{"formula": "HfZrS4", "case": "neutral S vacancy (next to 1 Hf and 2 Zr) in a sheet, 24-atom cell, from the pure elements", "xc": "HSE", "remark": "doubtful: it includes the strain energy of another functional's geometry", "E_form [eV]": 3.71}
{"formula": "Mo5NbTi2", "sg": "I4/mmm", "case": "neutral Mo-on-Nb antisite (Mo_Nb), 32-atom cell, μi = μi(pure element)", "xc": "GGA-PBEsol", "E_form [eV]": -0.08}
{"formula": "Sn3Ge4C", "sg": "P3m1", "case": "neutral C vacancy (V_C), 32-atom cell, μi = μi(pure element)", "xc": "optB88-vdW", "remark": "doubtful: it includes the strain energy of another functional's geometry", "E_form [eV]": -2.57}
{"formula": "ordered Mg0.875Zn0.125", "sg": "P-6m2", "case": "neutral Zn-on-Mg antisite (Zn_Mg) (site 1 of 3), Zn-rich limit, 48-atom supercell", "xc": "HSE", "remark": "doubtful: it includes the strain energy of another functional's geometry", "E_form [eV]": -0.01}
{"formula": "Al2Ga5As3Sb4", "sg": "Imm2", "case": "neutral Al-on-As antisite (Al_As) (next to 1 Al and 3 Ga), 28-atom cell, μi = μi(pure element)", "xc": "r²SCAN", "remark": "doubtful", "E_form [eV]": 2.57}
{"formula": "CuPdTe4", "sg": "P2/m", "case": "neutral H interstitial (H_i), 24-atom cell, μi = μi(pure element)", "xc": "r²SCAN", "E_form [eV]": 0.68}
{"formula": "ordered Mg0.2Hg0.6Zn0.2Te", "sg": "Cm", "case": "neutral Te vacancy (V_Te) (site 4 of 5), 30-atom cell, μi = μi(pure element)", "xc": "r2SCAN+rVV10", "E_form [eV]": 3.71}
{"formula": "In5RhSc", "sg": "P4/mmm", "case": "neutral Rh vacancy (V_Rh), 28-atom cell, μi = μi(pure element)", "xc": "r2SCAN+D3(BJ)", "E_form [eV]": 1.78}
{"formula": "TiFeTe", "sg": "F-43m", "case": "neutral Te-on-Fe antisite, 48-atom cell, from the pure elements", "xc": "HSE", "E_form [eV]": 6.64}
{"formula": "ZnNa2O2", "sg": "P21/c", "case": "neutral Na vacancy (V_Na) (site 2 of 2), 40-atom cell, μi = μi(pure element)", "xc": "r²SCAN", "E_form [eV]": 3.17}
{"formula": "Zn5Ag5Ca2", "sg": "Pmmm", "case": "neutral Ca-on-Ag antisite (Ca_Ag) (next to 5 Ag, 3 Ca and 4 Zn), 24-atom cell, μi = μi(pure element)", "xc": "HSE", "remark": "doubtful: it includes the strain energy of another functional's geometry", "E_form [eV]": 1.20}
{"formula": "Pt2Co7Fe5", "sg": "C2/m", "case": "neutral Pt-on-Fe antisite (Pt_Fe) (next to 8 Co), 28-atom cell, μi = μi(pure element)", "xc": "GGA-PBEsol", "remark": "doubtful: it relaxed to a cell whose proportions differ from the given one's by over 8%", "E_form [eV]": 0.56}
{"formula": "GaAlB2P4", "sg": "Cm", "case": "neutral B vacancy (site 1 of 2), 32-atom cell, from the pure elements", "xc": "r2SCAN+D3(BJ)", "E_form [eV]": 3.43}
{"formula": "PbGe2Br6", "sg": "R-3m", "case": "neutral Pb-on-Ge antisite (Pb_Ge), 36-atom cell, μi = μi(pure element)", "xc": "r2SCAN+rVV10+SOC", "remark": "doubtful: it includes the strain energy of another functional's geometry", "E_form [eV]": -1.12}
{"formula": "In3SbSe2", "sg": "I4/mmm", "case": "neutral In-on-Sb antisite, 30-atom cell, from the pure elements", "xc": "LDA", "remark": "doubtful: it includes the strain energy of another functional's geometry", "E_form [eV]": 0.40}
{"formula": "V15Al", "sg": "Pm-3m", "case": "neutral V vacancy (site 1 of 4), 32-atom cell, Al-rich", "xc": "GGA-PBEsol", "E_form [eV]": 2.49}
{"formula": "Ba4Ni", "sg": "Fdd2", "case": "neutral Ba vacancy (13-fold site), 30-atom cell, Ni-rich", "xc": "r2SCAN+rVV10", "remark": "doubtful: it includes the strain energy of another functional's geometry", "E_form [eV]": 1.49}
{"formula": "Mg9LaSc2", "sg": "C2/m", "case": "neutral Mg vacancy (10-fold site), 36-atom cell, from the pure elements", "xc": "PET-OMAD-S (machine-learned potential)", "E_form [eV]": 0.88}
{"formula": "ordered In0.25Al0.75P0.5Sb0.5", "sg": "P3m1", "case": "neutral Sb-on-In antisite (Sb_In), 32-atom cell, μi = μi(pure element)", "xc": "GGA-PBEsol", "E_form [eV]": 1.79}
{"formula": "SnIn4O8", "sg": "C2/m", "case": "neutral In vacancy (V_In) (4-fold site), 26-atom cell, μi = μi(pure element)", "xc": "SevenNet-l3i5 (machine-learned potential)", "E_form [eV]": 8.20}
{"formula": "Ca4PdAg", "sg": "P4/mmm", "case": "neutral Pd vacancy, 24-atom cell, from the pure elements", "xc": "rev-vdW-DF2", "remark": "doubtful: it includes the strain energy of another functional's geometry", "E_form [eV]": 2.14}
{"formula": "K2SiH6 (potassium hexahydridosilicate)", "sg": "Fm-3m", "case": "neutral Si vacancy (V_Si), 36-atom cell, μi = μi(pure element)", "xc": "HSE", "E_form [eV]": 1.83}
{"formula": "Y8As3Te4Se", "sg": "R-3m", "case": "neutral Se interstitial, 32-atom cell, from the pure elements", "xc": "MACE-MPA-0 (machine-learned potential)", "E_form [eV]": 1.62}
{"formula": "ZrVCN", "sg": "R-3m", "case": "neutral C vacancy (Vac_C), 32-atom cell, μi = μi(pure element)", "xc": "r²SCAN", "E_form [eV]": 0.70}